Computed values

| Compound | Case | Method | Remark | Result |
|---|---|---|---|---|
| rutile GeO₂ (P42/mnm) with F/(F+O) = 2.08% (1.5×10²¹ cm⁻³) | without spin-orbit coupling, periodic arrangement of neutral dopant atoms, undoped bulk r2SCAN cell dimensions | r2SCAN meta-GGA | not checked against measurements | EF relative to the CB edge (undoped host, equal number of excess electrons, jellium countercharge) 1.288 eV |
| HfS₂ in space group P-3m1 doped to 1.7×10²¹ cm⁻³ with Ta on the Hf sublattice (11.1% of sites) | layered bulk crystal, periodic neutral dopants, pristine r2SCAN+rVV10 cell, no SOC | r²SCAN on r²SCAN+rVV10 geometries | not checked against measurements | rigid-band EF − E_CBM of the pure host at equal electron concentration 0.186 eV; rigid-band density of states at the Fermi level of the undoped host at the same electron concentration 1.6e+22 per eV per cm³ |
| Si-doped InN (P63mc, 2.78% of In sites substituted, 8.9×10²⁰ cm⁻³) | without spin-orbit coupling, periodic arrangement of neutral dopant atoms, undoped bulk r2SCAN cell dimensions | HSE06 on r²SCAN geometries | not checked against measurements | EF relative to the CB edge (undoped host, equal number of excess electrons, jellium countercharge) 1.596 eV |
| Ge-doped ZnO (P63mc, 2.08% of Zn sites substituted, 8.8×10²⁰ cm⁻³) | neutral dopant in a 3m configuration, repeated periodically, cell clamped at the dopant-free r2SCAN lattice, SO coupling ignored | r2SCAN meta-GGA | not checked against measurements | rigid-band EF − E_CBM of the pure host at equal electron concentration 1.471 eV; rigid-band density of states at the Fermi level of the undoped host at the same electron concentration 2.6e+21 per eV per cm³ |
| BAs (space group F-43m) doped with Si to 1.1×10²¹ cm⁻³ (3.12% substitution of B) | without spin-orbit coupling, periodic arrangement of neutral dopant atoms, undoped bulk r2SCAN cell dimensions | HSE06 on r²SCAN geometries | not checked against measurements | electron Fermi energy referenced to the conduction band edge 0.298 eV |
| InGaZnO4 (R3m) with Ti on 4% of the Zn sites (4.9×10²⁰ cm⁻³) | crystal with Ga and Zn in separate layers, periodic array of neutral dopants, at the undoped r2SCAN lattice, no spin-orbit coupling | LAK on r²SCAN geometries | not checked against measurements | EF relative to the CB edge (undoped host, equal number of excess electrons, jellium countercharge) 1.109 eV |
| monoclinic Ga₂O₃ (β phase, C2/m) with a substitutional Ce density of 6.3×10²⁰/cm³ (1.67% of the Ga lattice sites) | ordered neutral dopants, site CN = 6 (O neighbors), undoped-host lattice (r2SCAN), w/o SOC | LAK on r²SCAN geometries | not checked against measurements; dopant states pin the Fermi level, so the carrier count is an estimate | rigid-band EF − E_CBM of the pure host at equal electron concentration 0.355 eV; rigid-band density of states at the Fermi level of the undoped host at the same electron concentration 7e+20 per eV per cm³ |
| wurtzite CdS (P63mc) with Br on 6.25% of the S sites (1.2×10²¹ cm⁻³) | periodic array of neutral dopants, at the undoped r2SCAN+rVV10 lattice, no spin-orbit coupling | r2SCAN meta-GGA | not checked against measurements | electron Fermi energy referenced to the conduction band edge 1.327 eV |
| ZnSe (space group F-43m) doped with Cl to 1.4×10²¹ cm⁻³ (6.25% substitution of Se) | without spin-orbit coupling, periodic arrangement of neutral dopant atoms, undoped bulk r2SCAN cell dimensions | TASK on r²SCAN geometries | not checked against measurements; the sampled k-points may miss some valleys | EF relative to the CB edge (undoped host, equal number of excess electrons, jellium countercharge) 1.226 eV |
| InSb (F-43m) with S on 3.12% of the Sb sites (4.5×10²⁰ cm⁻³) | periodic array of neutral dopants, at the undoped r2SCAN+rVV10 lattice, no spin-orbit coupling | HSE06 on r²SCAN geometries | not checked against measurements; the sampled k-points may miss some valleys | EF relative to the CB edge (undoped host, equal number of excess electrons, jellium countercharge) 0.973 eV |
| Bi-substituted 4H-SiC (P63mc, dopant concentration 7.6×10²⁰ cm⁻³, 1.56% of C positions) | uncharged dopants in a regular array, each on a hexagonal site next to 4 silicon atoms, r2SCAN lattice as before doping, 3m symmetry at the dopant, SOC ignored | HSE06 on r²SCAN geometries | not checked against measurements; another form is close in energy, and other methods may prefer it; the Fermi level is uncertain | electron Fermi energy referenced to the conduction band edge 0.297 eV |
| Ge-doped α-Ga₂O₃ (R-3c) with 3.12% of the Ga sites substituted (1.3×10²¹ cm⁻³) | without spin-orbit coupling, periodic arrangement of neutral dopant atoms, undoped bulk r2SCAN cell dimensions | LAK on r²SCAN geometries | not checked against measurements | EF relative to the CB edge (undoped host, equal number of excess electrons, jellium countercharge) 1.261 eV |
| cubic SrTiO₃:Nb (Pm-3m) with Nb_Ti on 3.7% of Ti sites, 6.2×10²⁰ cm⁻³ | without spin-orbit coupling, periodic arrangement of neutral dopant atoms, undoped bulk r2SCAN cell dimensions | TASK on r²SCAN geometries | not checked against measurements; forms that distort the whole host were lower | rigid-band EF − E_CBM of the pure host at equal electron concentration 0.102 eV; rigid-band density of states at the Fermi level of the undoped host at the same electron concentration 1e+22 per eV per cm³ |
| cubic SrTiO3 (Pm-3m) with Cl on 1.23% of the O sites (6.2×10²⁰ cm⁻³) | periodic array of neutral dopants, at the undoped r2SCAN lattice, no spin-orbit coupling | TASK on r²SCAN geometries | not checked against measurements; forms that distort the whole host were lower | electron Fermi energy referenced to the conduction band edge 0.109 eV |
| MgZnO2 (Pmc21) with Cl on 3.12% of the O sites (1.3×10²¹ cm⁻³) | ordered alloy, periodic array of neutral dopants, site beside 2 Mg and 2 Zn, at the undoped r2SCAN lattice, site symmetry m, no spin-orbit coupling | LAK on r²SCAN geometries | not checked against measurements; another form is close in energy, and other methods may prefer it | electron Fermi energy referenced to the conduction band edge 1.060 eV |
| F-43m ZnTe host with iodine incorporated at 3.12% of the tellurium lattice positions (5.6×10²⁰ cm⁻³) | periodically repeated neutral impurity, at the pure host's r2SCAN+rVV10 lattice constants, SOC not included | r2SCAN meta-GGA | not checked against measurements | rigid-band EF − E_CBM of the pure host at equal electron concentration 0.576 eV; rigid-band density of states at the Fermi level of the undoped host at the same electron concentration 3.6e+21 per eV per cm³ |
| BP (space group F-43m) doped with S to 1.3×10²¹ cm⁻³ (3.12% substitution of P) | without spin-orbit coupling, periodic arrangement of neutral dopant atoms, undoped bulk r2SCAN cell dimensions | r2SCAN meta-GGA | not checked against measurements | electron Fermi energy referenced to the conduction band edge 0.290 eV |
| F-43m AlP host with tin incorporated at 3.12% of the aluminum lattice positions (7.6×10²⁰ cm⁻³) | without spin-orbit coupling, periodic arrangement of neutral dopant atoms, undoped bulk r2SCAN cell dimensions | LAK on r²SCAN geometries | not checked against measurements | electron Fermi energy referenced to the conduction band edge 0.302 eV |
| hexagonal ZnO (P63mc) with V substituting for 6.25% of the Zn atoms (2.6×10²¹ cm⁻³) | without spin-orbit coupling, periodic arrangement of neutral dopant atoms, undoped bulk r2SCAN cell dimensions | r2SCAN meta-GGA | not checked against measurements | rigid-band EF − E_CBM of the pure host at equal electron concentration 1.769 eV; rigid-band density of states at the Fermi level of the undoped host at the same electron concentration 3.3e+21 per eV per cm³ |
| BP (space group F-43m) doped with S to 2.7×10²¹ cm⁻³ (6.25% substitution of P) | without spin-orbit coupling, periodic arrangement of neutral dopant atoms, undoped bulk r2SCAN cell dimensions | TASK on r²SCAN geometries | not checked against measurements | rigid-band EF − E_CBM of the pure host at equal electron concentration 0.496 eV; rigid-band density of states at the Fermi level of the undoped host at the same electron concentration 8.7e+21 per eV per cm³ |
| MgZnO2 (Pmc21) with Ga on 3.12% of the Mg sites (6.6×10²⁰ cm⁻³) | ordered alloy, periodic array of neutral dopants, at the undoped r2SCAN lattice, no spin-orbit coupling | TASK on r²SCAN geometries | not checked against measurements | EF relative to the CB edge (undoped host, equal number of excess electrons, jellium countercharge) 0.691 eV |
| BN in the cubic F-43m structure with 3.12% of the B atoms replaced by Sn (2.7×10²¹ cm⁻³) | without spin-orbit coupling, periodic arrangement of neutral dopant atoms, undoped bulk r2SCAN cell dimensions | LAK on r²SCAN geometries | not checked against measurements | rigid-band EF − E_CBM of the pure host at equal electron concentration 0.721 eV; rigid-band density of states at the Fermi level of the undoped host at the same electron concentration 6e+21 per eV per cm³ |
| AlAs (F-43m) with Si on 3.12% of the Al sites (6.8×10²⁰ cm⁻³) | periodic array of neutral dopants, at the undoped r2SCAN lattice, no spin-orbit coupling | HSE06 on r²SCAN geometries | not checked against measurements | EF relative to the CB edge (undoped host, equal number of excess electrons, jellium countercharge) 0.344 eV |